We ran r2SCAN meta-GGA on V_O + 2 H near the a-SiO$_2$/a-InGaZnO$_4$ interface (5.6 Å deep in a-SiO$_2$, measured from interface 1) (remark: one site in one model; includes a wider rearrangement of the stack; an unsure charge correction; the passivant doesn't stay bonded at the defect; not checked against measurements) and found that its binding energy relative to 2 separated H interstitials 4.1 Å deep in amorphous SiO$_2$ (positive for binding), with the Fermi level at the a-InGaZnO$_4$ VBM is 0.24 eV, its energy gained by binding 2 separate interstitial H atoms from 4.1 Å into a-SiO$_2$ (positive if bound), E$_F$ at the middle of the a-InGaZnO$_4$ band gap is 0.24 eV and its binding energy, positive = bound, referenced to 2 separate H interstitial atoms 4.1 Å into the amorphous SiO$_2$, at E$_F$ = E$_C$(a-InGaZnO$_4$) is 0.24 eV.